Measurements on unstrained Mn3Ge (D0_22, I4/mmm) find a saturation moment per atom of 0.23 μB (298 K, composition Mn3.4Ge). DFT-PBEsol predicts that Cu3Au-type Mn3Ge (+1% isotropic strain within the (001) plane) has a magnetic moment per atom of 1.25 μ_B/atom.
DFT-PBEsol predicts that orthorhombic Ta2FeCoPt4 [Cmmm] (in the Ta2FeCoNi4 lattice) has a magnetic moment per atom of 0.30 μ_B/atom.
mBEEF predicts that tetragonal CoNi2 [I4/mmm] has a magnetic moment per atom of 1.07 μ_B/atom.
hybrid DFT (HSE06) gives tetragonal K2FeGeTe4 [I-42m] (+1% strain along the [001] axis, no transverse cell relaxation) a magnetic moment per atom of 0.50 μ_B/atom.
BLYP gives tetragonal CoPt5Fe2 [I4/mmm] a magnetic moment per atom of 1.22 μ_B/atom.
hybrid DFT (HSE06) gives tetragonal TiAu2 [I4/mmm] (-2.4% isotropic strain within the (100) plane) a magnetic moment per atom of 0.25 μ_B/atom.
LAK predicts that cubic ZrCr2 [Fd-3m] (in the NbCr2 lattice) has a magnetic moment per atom of 0.00 μ_B/atom.
mBEEF predicts that monoclinic Ni6Au3Zn2Cu [C2/m] has a magnetic moment per atom of 0.28 μ_B/atom.
DFT (LDA) gives MnIr3 [P4/mmm] (+1.5% biaxial strain in the (110) plane) (remark: not the ground state) a magnetic moment per atom of 0.00 μ_B/atom.
sX-LDA gives tetragonal MnFeSe2 [P-4m2] a magnetic moment per atom of 2.23 μ_B/atom.
DFT (LDA) predicts that orthorhombic MnGa [Cmcm] (+1.2% [100]/[010] shear strain) has a magnetic moment per atom of 1.30 μ_B/atom.
PBEsol+U predicts that GdIr2Ga2 [I4/mmm] (+2% uniaxial strain along [001], other dimensions held) has a magnetic moment per atom of 1.45 μ_B/atom.
DFT (r2SCAN) gives Pb2MnTeO6 [Fm-3m] (remark: not the ground state) a magnetic moment per atom of 0.50 μ_B/atom.
HISS gives orthorhombic Y2Co2In [Immm] (remark: doubtful: the cell isn't fully relaxed) a magnetic moment per atom of 0.56 μ_B/atom.
hybrid DFT (HSE06) predicts that orthorhombic HfSc2Mn3Ge3 [Amm2] has a magnetic moment per atom of 1.19 μ_B/atom.
hybrid DFT (HSE06) predicts that monoclinic MnRuBi4 [P2/m] (remark: not the ground state) has a magnetic moment per atom of 0.48 μ_B/atom.
DFT-PBEsol gives trigonal TiMo3S5Se3 [P3m1] (in the TiSn3S5Se3 lattice) a magnetic moment per atom of 0.00 μ_B/atom.
PBEsol+SOC predicts that monoclinic Ag2CrInO4 [C2/m] (remark: not the ground state) has a magnetic moment per atom of 0.00 μ_B/atom.
DFT (r2SCAN) gives Fe2InB2 [Cmmm] (on the lattice of Fe2AlB2) a magnetic moment per atom of 0.58 μ_B/atom.
PBEsol+U gives monoclinic MgVO2 [C2/m] (+2% strain along the [100] axis, no transverse cell relaxation) a magnetic moment per atom of 0.00 μ_B/atom.
DFT-PBEsol gives VPd3 [Pm-3m] (+2.25% uniaxial strain along [111], other dimensions held) (remark: not the ground state) a magnetic moment per atom of 0.30 μ_B/atom.
SOGGA11 predicts that rhombohedral MgMnC2O6 [R-3] (-0.5% isotropic strain within the (10-10) plane) has a magnetic moment per atom of 0.50 μ_B/atom.
LC-ωPBE gives Eu2FeH6 [Fm-3m] (+1% biaxial strain in the (001) plane, other dimensions held) a magnetic moment per atom of 1.56 μ_B/atom.
HSEsol predicts that Ti4NbCo [P4/mmm] (+4.5% shear strain between [001] and [100]) has a magnetic moment per atom of 0.09 μ_B/atom.
r²SCAN+D3(BJ) gives rhombohedral BaIr [R-3m] (remark: doubtful) a magnetic moment per atom of 0.43 μ_B/atom.
BLYP+U predicts that wolframite NiWO4 (+1.5% isotropic strain within the (100) plane) (remark: not the ground state) has a magnetic moment per atom of 0.33 μ_B/atom.
optB86b-vdW predicts that CoAgInSe3 [Cm] (remark: not the ground state) has a magnetic moment per atom of 0.48 μ_B/atom.
BLYP predicts that MnNi2 [C2/m] (remark: not the ground state) has a magnetic moment per atom of 1.49 μ_B/atom.
vdW-DF-C09 predicts that trigonal BaIrSiO6 [P312] has a magnetic moment per atom of 0.14 μ_B/atom.
rVV10 gives V3S2Se3Te [Cm] a magnetic moment per atom of 0.28 μ_B/atom.
DFT (LDA) predicts that cubic NbCo2Ti [Fm-3m] has a magnetic moment per atom of 0.00 μ_B/atom.
PBEsol+SOC predicts that TiAu3 [Pm-3m] has a magnetic moment per atom of 0.41 μ_B/atom.